Simulation summary

interstitial N at the coincidence interface of Al-terminated θ-CuAl2(001) with TiN(001), 1 solute per 0.72 nm², 1:4 surface unit cell match, twist angle 0°, TiN strain 0.3% and 0.3%; DFT (r2SCAN) (remark: not checked against measurements; an idealized interface, with no sites tried inside the TiN); interstitial-solute segregation energy to the CuAl2 fracture surface from bulk CuAl2 (negative for favorable segregation): -0.08 eV
interstitial F at the metastable form of the coincidence interface of Al-terminated θ-CuAl2(001) with N-terminated WC-type TaN(0001), 1 solute per 1.08 nm², 3:15 surface unit cell match, twist angle 15°, TaN strain 0.1% and -3.7%; DFT (r2SCAN) (remark: not checked against measurements; an idealized interface, with no sites tried inside the TaN; the clean interface may be only metastable; a lower structure may exist; the fracture surfaces are metastable; a lower, rearranged form on a fracture surface isn't counted; the host has moments that may be an artifact; the conductor would break within itself first); E_seg^FS, interstitial solute from bulk CuAl2 to the TaN fracture surface (negative = bound): -2.36 eV